First-principles data

With optB86b-vdW on r2SCAN geometries, we obtain for the Pd(Ru) defect in cubic TiRu (Pm-3m) (remark: not checked against measurements) a heat of solution of palladium (references: bulk Pd and bulk Ru) of 0.76 eV.
Calculations on SiH₃SiH₂ adsorbed on Si-terminated Mo₃Si(110) precovered with 8.9 Cl per nm² (1.35 nm² surface supercell) with rev-vdW-DF2 (remark: the layer rearranges into a higher form than its reference, and a lower one may exist) yield a shortest adsorbate-surface Si-Si bond length of 2.40 Å, a length of the longest Si-H bond within the adsorbed species of 1.50 Å and a Si–Si bond length in the adsorbate of 2.37 Å.
Calculations on the gas-phase dissociative ionization e⁻ + TeCl(SMe) → TeCl + SMe⁺ (rearranged) + 2 e⁻ with B2GP-PLYP-D3(BJ)//ωB97X-D3(BJ) (remark: not checked against measurements) yield a thermochemical threshold at 0 K of 10.10 eV.
With r2SCAN, we obtain for vacancy-assisted Cd migration in cubic zirconium carbide (Fm-3m) (Zr-site substitutional–vacancy pair, vacancy also on the Zr site) (remark: this method missed its lab check; an upper bound; a lower path may be missing) a diffusion activation energy at constant vacancy concentration of 1.97 eV.
With PBEsol on HSE06 geometries, we obtain for the Fᵢ-Mg(In) complex in bixbyite indium oxide (charge -1, spin 1/2, on the In site with 6 O at a mean 2.18 Å, about C1 symmetry, nucleus: In with 5 O at 2.12 to 2.20 Å and 1 F at 2.13 Å, 3.11 Å from the atom with the most spin) (remark: a lower, rearranged state exists; the isotropic part lacks core polarization) a ¹¹⁵In isotropic hyperfine constant of -8.23 MHz and an axial component of the ¹¹⁵In hyperfine tensor, (A∥ − a_iso)/2 of -0.25 MHz.
When Co (Fm-3m) is measured, the mean surface energy is 1.95 J/m² (solid-vapour, near melting point). Calculations on the (30-31) hexagonal cobalt surface (P6₃/mmc) (miscut from (10-10), no reconstruction, short first interlayer spacing on the terrace, lowest-energy step-edge termination (PBEsol), minimum coordination number 8 at Co) with RPBE on rescaled PBEsol geometries (remark: not checked against measurements) yield a surface energy of 2.11 J/m².
Calculations on the In(Si) defect in cubic trinickel silicide (Pm-3m) with r2SCAN (remark: not checked against measurements) yield a heat of solution of indium (references: bulk In and bulk Si) of 2.01 eV.
With optB86b-vdW on r2SCAN geometries, we obtain for Re dissolved in tetragonal tungsten disilicide (I4/mmm) (element-rich limits at μi = μi(pure element) or where a vacancy formation energy reaches zero, other compounds neglected) (remark: not checked against measurements; may not be converged with the cell's size; this route is in doubt) an equilibrium activation energy for diffusion by the interstitial mechanism, relative to its most stable site (W-rich limit) of 8.94 eV and an equilibrium activation energy for diffusion by the interstitial mechanism, relative to its most stable site (Si-rich limit) of 9.87 eV.
Calculations on solid Ru(C11H17)(C7H5F6) (C11H17 has SMILES CCc1c(C)c(C)[c-](C)c1C, C7H5F6 has SMILES C=C(C=C([CH2-])C(F)(F)F)C(F)(F)F) (P21 molecular crystal, primitive cell of 2 formula units) with r2SCAN+rVV10//rev-vdW-DF2 (remark: the same calculation in rev-vdW-DF2 missed its lab check on differences between like compounds; melting and decomposition are ignored) yield a decimal logarithm of the saturated vapour pressure in Pa at 25 °C of -5.1, a decimal logarithm of the saturated vapour pressure in Pa at 75 °C of -2.1, a decimal logarithm of the saturated vapour pressure in Pa at 125 °C of 0.1, a decimal logarithm of the saturated vapour pressure in Pa at 175 °C of 1.9 and a T_sub at a vapor pressure of 1 Torr of 457 K.
Calculations on a Si atom (in Cl5Si2; bonded to 3 Cl and Si) of reacted Si2Cl6 (split into Cl5Si2 (on O) and Cl (on Zn)) on hydroxyl-terminated wurtzite ZnO(0001) with bridging OH at a surface density of 5.6 nm⁻² (adsorption density 0.92 nm⁻²) with PBEsol ΔSCF on r2SCAN+rVV10 geometries (remark: its lab check passed, but had no case like this; the slab has an unscreened polarization field; the slab's own field lowers the top's lines by roughly 0.2 eV against the substrate's; other products may be lower) yield a Si 2p3/2 core-level binding energy (CLBE, from the surface's pre-adsorption vacuum level, aligned to one measured peak) of 106.34 eV.
Calculations on the etch step *Ga + *OH + HF(g) + NH3(g) → *Ga-F + H2O(g) + NH3(g) (HF turning OH into H2O, with NH3 as the proton's relay) on hydroxylated β-Ga2O3(010), with 5.8 terminal OH and 5.8 bridging OH per nm² (1.37 nm² cell) with r2SCAN+rVV10 (remark: not checked against measurements) yield an energy of reaction for infinitely separated reactants and products of 0.09 eV, a net energy change from separated reactants to separated products at the best site located of -0.42 eV and a ΔE (separated reactants → adsorbed products) of -2.22 eV.
Calculations on the band of the bend of NH bonded to three Al (the 3rd highest in wavenumber of 4 such; one mode per cell) at the reacting site after the step N-H* + HfCl4 → N-HfCl3* + HCl on AlN(10-10), with one NH2 on each top Al and one H on each top N (0.9 nm² cell) with r2SCAN+rVV10 (remark: noisy force constants; the product may have lower forms) yield a harm. freq. of 962 cm⁻¹.